Calculated properties

- Bi2GaNi2 in P-3m1, (0001) slab, spin-unpolarized: DFT-r2SCAN surface formation energy 0.08 J/m²
- Ba4Ge4H in Pmc21, (013) slab: r2SCAN+rVV10 surface formation energy 0.68 J/m²
- W4TiAs4 in I4/m, (130) slab: DFT-r2SCAN surface formation energy 1.56 J/m²
- AuScBa2Si2 in P-4m2, (001) slab: r2SCAN+rVV10 surface formation energy 0.33 J/m²
- Y2Ni6In in I41/amd, (001) surface, no spin: DFT-r2SCAN surface formation energy 1.45 J/m²
- Tl4CdPt3Cs2 in P6/mmm, (0001) slab: DFT-r2SCAN surface formation energy 0.01 J/m²
- CaAuPb in P-6m2, (10-12) surface: DFT-r2SCAN surface formation energy 0.75 J/m²
- AlBa2Ge in Pmmn, (001) slab: r2SCAN+rVV10 surface formation energy 0.36 J/m²